Simulation summary

According to DFT (r2SCAN), AgGaGeSe₄ (space group I4̄) (+2.4% [100] uniaxial strain, lateral dimensions fixed) has a lowest optical-branch frequency at the BZ center (negative for an imaginary mode) of 46.55 1/cm, a ⟨ε_∞⟩ of 7.424 and a directionally averaged long-wavelength refractive index of 2.725.